First-principles data

[r²SCAN+rVV10] α-cristobalite SiO2(101) with 4.9 single silanols per nm², reaction O-Co(acac)2* + H2O → O-Co(OH)(acac)* + Hacac (co-reactant's ligand exchange; following O-H* + Co(acac)3 → O-Co(acac)2* + Hacac; the grafted Co is bonded to one O and one OH of the surface), 1.63 nm² cell: TS bond length of the longer of the two Co–O bonds that are cleaved = 1.95 angstrom, lower bound on ν_imag at the transition state = 123 cm^-1